compound & symmetry & method & volume after relaxation with a machine-learning interatomic potential instead of DFT [Å^3/atom] & ΔE$_f$ with both energy and relaxation from an ML potential instead of DFT [eV atom⁻¹] & machine-learned force field energy above the hull of competing phases (MLFF-optimised geometry, not optimised by DFT) [meV per atom] \\
\hline
Zr$_3$V$_5$Bi & P6$_3$/mmc, no. 194 & a learned potential, on a structure that the potential relaxed and DFT didn't & 17.94 & -0.076 & 75 \\